ZnSiN2 (space group P3m1), (11-20)-oriented surface, t_film = 13.8 Å / r2SCAN+D3(BJ) / ionization energy: 5.0 eV
ordered Sc0.5In0.5N (space group P4/mmm), (110)-oriented surface, t_film = 9.1 Å / DFT-PBEsol / ionization energy: 3.9 eV
CdZnCl4 (space group C2/m), sheet, 1 layer / PBEsol+D3(BJ) / ionization energy: 7.9 eV
ordered Cd0.25Zn0.75O (space group P3m1), (11-20)-oriented surface, t_film = 4.9 Å / DFT-r2SCAN / ionization energy: 6.0 eV